{"formula": "cubic TiCr2Mn", "sg": "F-43m, cubic", "xc": "MACE-MPA-0 (machine-learned potential)", "bulk modulus B [GPa]": 180}
{"formula": "Au5Ge", "sg": "C2/m", "xc": "PET-OMat-S (machine-learned potential)", "bulk modulus B [GPa]": 115}